## Ti<sub>5</sub>CuSb<sub>3</sub> (P6<sub>3</sub>/mcm), substitutional As on the Sb site, site fraction 1/12
HSE06 results
density of states within about 0.4 eV of the Fermi level: 0.479 states/eV per atom

## LiMg3W2Pd18 (I4mm)
r2SCAN results
density of states within about 0.4 eV of the Fermi level: 0.681 states/eV per atom
energy of mixing from Mg2WPd9 and Li2WPd9 in the P4/mmm structure: 2.454 meV/atom

## Hf2TiSe2Te4, Br substituting for Te (next to 3 Hf) in a sheet, 1 in 12
HSE06 results
remark: doubtful
density of states within about 0.4 eV of the Fermi level: 0.223 states/eV per atom

## ZrTi<sub>2</sub>N<sub>3</sub> (P-3m1)
LDA results
density of states within about 0.4 eV of the Fermi level: 0.388 states/eV per atom

## Mg2In4Ga (P1), Sn substituting for In (site 8 of 8), 1 in 16
r2SCAN+rVV10 results
density of states within about 0.4 eV of the Fermi level: 0.381 states/eV per atom

## MgZrSb<sub>2</sub> (P-3m1)
PBEsol results
density of states within about 0.4 eV of the Fermi level: 0.363 states/eV per atom

## TiNb<sub>2</sub>Mo<sub>4</sub>Al (R-3m)
LDA results
density of states within about 0.4 eV of the Fermi level: 0.977 states/eV per atom

## Ti2Ru3IrAl2 (P4/mmm), neutral Ru-on-Ti antisite, 32-atom cell
LDA results
density of states within about 0.4 eV of the Fermi level: 0.399 states/eV per atom